Simulation summary

melt-quenched amorphous Si₄₀.₂Al₂.₆O₃.₄N₅₃.₈ by r2SCAN+rVV10 (remark: a learned potential made the glass) -> material density 3.033 g/cm^3, modulus of elasticity in tension 254 GPa, average coordination number of the cations 4.02, average nearest-neighbor bond length 1.744 Å, formation energy -1.20 eV per atom
melt-quenched amorphous germanium hafnium titanium bismuth oxide (Ge₀.₆₄Hf₀.₂₁Ti₀.₀₉Bi₀.₀₆O₁.₉₇) by r2SCAN+rVV10 (remark: a learned potential made the glass) -> material density 5.327 g/cm^3, modulus of elasticity in tension 68.2 GPa, average coordination number of the cations 4.72, average nearest-neighbor bond length 1.901 Å, formation energy -2.25 eV per atom
amorphous Sn64Al36 oxide by r2SCAN+rVV10 (remark: a learned potential made the glass) -> material density 5.604 g/cm^3, modulus of elasticity in tension 134 GPa, average coordination number of the cations 5.48, average nearest-neighbor bond length 1.989 Å, formation energy -2.20 eV per atom
amorphous As48Se52 by r2SCAN+rVV10 (remark: a learned potential made the glass) -> material density 4.467 g/cm^3, modulus of elasticity in tension 15.9 GPa, mean coordination 2.49, average nearest-neighbor bond length 2.438 Å, formation energy -0.0155 eV per atom
melt-quenched amorphous Si₃₄.₁O₆₁.₃N₄.₆ by r2SCAN+rVV10 (remark: a learned potential made the glass) -> material density 2.304 g/cm^3, modulus of elasticity in tension 78.4 GPa, average coordination number of the cations 3.98, average nearest-neighbor bond length 1.630 Å, formation energy -2.78 eV per atom
amorphous In56Sn26Si18 oxide by r2SCAN+rVV10 (remark: a learned potential made the glass) -> material density 6.010 g/cm^3, modulus of elasticity in tension 107 GPa, average coordination number of the cations 5.43, average nearest-neighbor bond length 2.061 Å, formation energy -2.01 eV per atom
amorphous Ti38Ge33Ta29 oxide by r2SCAN+rVV10 (remark: a learned potential made the glass) -> material density 4.933 g/cm^3, modulus of elasticity in tension 72.0 GPa, average coordination number of the cations 4.89, average nearest-neighbor bond length 1.869 Å, formation energy -2.68 eV per atom
melt-quenched amorphous zirconium lanthanum titanium silicon oxide (Zr₀.₅₁La₀.₂₆Ti₀.₁₂Si₀.₁₁O₁.₈₇) by r2SCAN+rVV10 (remark: a learned potential made the glass) -> material density 5.199 g/cm^3, modulus of elasticity in tension 101 GPa, average coordination number of the cations 6.25, average nearest-neighbor bond length 2.196 Å, formation energy -3.59 eV per atom
melt-quenched amorphous Hf₁₉.₈Y₁₇.₅O₅₆.₄N₆.₃ by r2SCAN+rVV10 (remark: a learned potential made the glass) -> material density 7.496 g/cm^3, modulus of elasticity in tension 128 GPa, average coordination number of the cations 6.25, average nearest-neighbor bond length 2.203 Å, formation energy -3.57 eV per atom
melt-quenched amorphous aluminum zirconium titanium strontium oxide (Al₀.₅₉Zr₀.₁₇Ti₀.₁₆Sr₀.₀₈O₁.₆₂₅) by r2SCAN+rVV10 (remark: a learned potential made the glass) -> material density 3.827 g/cm^3, modulus of elasticity in tension 127 GPa, average coordination number of the cations 5.19, average nearest-neighbor bond length 1.979 Å, formation energy -3.33 eV per atom
a-Fe-B-Co (24 at.% B and 18 at.% Co, balance Fe) by DFT (r2SCAN) (remark: a learned potential made the glass) -> material density 7.477 g/cm^3, mean coordination 12.1, average nearest-neighbor bond length 2.436 Å, formation energy -0.00940 eV per atom
amorphous Hf40Al26Y22Sc12 oxide by r2SCAN+rVV10 (remark: a learned potential made the glass) -> material density 6.559 g/cm^3, modulus of elasticity in tension 135 GPa, average coordination number of the cations 5.92, average nearest-neighbor bond length 2.099 Å, formation energy -3.65 eV per atom
amorphous Ni63B24Ta13 by DFT (r2SCAN) (remark: a learned potential made the glass) -> material density 10.17 g/cm^3, average nearest-neighbor bond length 2.431 Å, formation energy -0.196 eV per atom
melt-quenched amorphous silicon aluminum boron magnesium oxide (Si₀.₃₅Al₀.₂₈B₀.₂Mg₀.₁₇O₁.₅₉) by r2SCAN+rVV10 (remark: a learned potential made the glass) -> material density 2.535 g/cm^3, modulus of elasticity in tension 81.5 GPa, average coordination number of the cations 4.05, average nearest-neighbor bond length 1.722 Å, formation energy -2.95 eV per atom
amorphous Al65Zr27Hf8 oxide by r2SCAN+rVV10 (remark: a learned potential made the glass) -> material density 4.487 g/cm^3, modulus of elasticity in tension 140 GPa, average coordination number of the cations 5.18, average nearest-neighbor bond length 1.942 Å, formation energy -3.38 eV per atom
melt-quenched amorphous boron silicon oxide (B₀.₇Si₀.₃O₁.₆₅) by r2SCAN+rVV10 (remark: a learned potential made the glass) -> material density 1.956 g/cm^3, modulus of elasticity in tension 32.4 GPa, average coordination number of the cations 3.30, average nearest-neighbor bond length 1.458 Å, formation energy -2.66 eV per atom
melt-quenched amorphous Se-Sb-Si (17 at.% Sb and 13 at.% Si, balance Se) by a learned potential -> mass density ρ_m 4.237 g/cm^3, atomic density (N) 32.04 atoms/nm³
melt-quenched amorphous hafnium aluminum lanthanum oxide (Hf₀.₃₉Al₀.₃₁La₀.₃O₁.₆₉₅) by r2SCAN+rVV10 (remark: a learned potential made the glass) -> material density 6.714 g/cm^3, modulus of elasticity in tension 110 GPa, average coordination number of the cations 5.87, average nearest-neighbor bond length 2.172 Å, formation energy -3.61 eV per atom
amorphous Sn46Ga35In19 oxide by r2SCAN+rVV10 (remark: a learned potential made the glass) -> material density 6.276 g/cm^3, modulus of elasticity in tension 122 GPa, average coordination number of the cations 5.45, average nearest-neighbor bond length 2.034 Å, formation energy -1.83 eV per atom
melt-quenched amorphous Ge-Se-Ga-Te (26 at.% Se, 17 at.% Ga and 12 at.% Te, balance Ge) by r2SCAN+rVV10 (remark: a learned potential made the glass) -> material density 5.117 g/cm^3, modulus of elasticity in tension 48.0 GPa, mean coordination 3.42, average nearest-neighbor bond length 2.515 Å, formation energy -0.129 eV per atom
amorphous Hf54Al25La14Si7 oxide by r2SCAN+rVV10 (remark: a learned potential made the glass) -> material density 7.121 g/cm^3, modulus of elasticity in tension 133 GPa, average coordination number of the cations 5.78, average nearest-neighbor bond length 2.089 Å, formation energy -3.57 eV per atom
a-Co-Zr-P (20 at.% Zr and 18 at.% P, balance Co) by DFT (r2SCAN) (remark: a learned potential made the glass) -> material density 7.669 g/cm^3, mean coordination 11.9, average nearest-neighbor bond length 2.637 Å, formation energy -0.353 eV per atom
melt-quenched amorphous silicon germanium phosphorus oxide (Si₀.₇Ge₀.₂₅P₀.₀₅O₂.₀₂₅) by r2SCAN+rVV10 (remark: a learned potential made the glass) -> material density 2.625 g/cm^3, modulus of elasticity in tension 62.1 GPa, average coordination number of the cations 4.02, average nearest-neighbor bond length 1.648 Å, formation energy -2.62 eV per atom
melt-quenched amorphous Ge-Sb-Se-Te (24 at.% Sb, 23 at.% Se and 11 at.% Te, balance Ge) by r2SCAN+rVV10 (remark: a learned potential made the glass) -> material density 5.362 g/cm^3, modulus of elasticity in tension 37.2 GPa, mean coordination 3.15, average nearest-neighbor bond length 2.611 Å, formation energy 0.0118 eV per atom
melt-quenched amorphous hafnium titanium silicon tantalum oxide (Hf₀.₆Ti₀.₂₁Si₀.₁Ta₀.₀₉O₂.₀₄₅) by r2SCAN+rVV10 (remark: a learned potential made the glass) -> material density 7.488 g/cm^3, modulus of elasticity in tension 130 GPa, average coordination number of the cations 5.86, average nearest-neighbor bond length 2.027 Å, formation energy -3.47 eV per atom
amorphous Zn70Si23Hf7 oxide by r2SCAN+rVV10 (remark: a learned potential made the glass) -> material density 4.923 g/cm^3, modulus of elasticity in tension 86.2 GPa, average coordination number of the cations 4.23, average nearest-neighbor bond length 1.914 Å, formation energy -2.16 eV per atom
amorphous Ti89Si11 oxide by r2SCAN+rVV10 (remark: a learned potential made the glass) -> material density 3.675 g/cm^3, modulus of elasticity in tension 106 GPa, average coordination number of the cations 5.40, average nearest-neighbor bond length 1.909 Å, formation energy -3.24 eV per atom
a-W-B (34 at.% B, balance W) by DFT (r2SCAN) (remark: a learned potential made the glass) -> material density 16.29 g/cm^3, mean coordination 11.7, average nearest-neighbor bond length 2.629 Å, formation energy 0.0582 eV per atom
melt-quenched amorphous bismuth aluminum tungsten tellurium oxide (Bi₀.₃₉Al₀.₂₁W₀.₁Te₀.₃O₁.₈) by r2SCAN+rVV10 (remark: a learned potential made the glass) -> material density 6.542 g/cm^3, modulus of elasticity in tension 54.3 GPa, average coordination number of the cations 4.79, average nearest-neighbor bond length 2.090 Å, formation energy -1.77 eV per atom
melt-quenched amorphous tantalum hafnium zirconium oxide (Ta₀.₅₅Hf₀.₂₉Zr₀.₁₆O₂.₂₇₅) by r2SCAN+rVV10 (remark: a learned potential made the glass) -> material density 7.930 g/cm^3, modulus of elasticity in tension 115 GPa, average coordination number of the cations 6.04, average nearest-neighbor bond length 2.037 Å, formation energy -3.31 eV per atom
melt-quenched amorphous Te-Si (24 at.% Si, balance Te) by r2SCAN+rVV10 (remark: a learned potential made the glass) -> material density 4.775 g/cm^3, modulus of elasticity in tension 16.2 GPa, mean coordination 2.53, average nearest-neighbor bond length 2.605 Å, formation energy 0.0467 eV per atom
melt-quenched amorphous Se-Te-Ge-Ag (29 at.% Te, 22 at.% Ge and 6 at.% Ag, balance Se) by r2SCAN+rVV10 (remark: a learned potential made the glass) -> material density 5.024 g/cm^3, modulus of elasticity in tension 19.8 GPa, mean coordination 2.81, average nearest-neighbor bond length 2.555 Å, formation energy -0.0637 eV per atom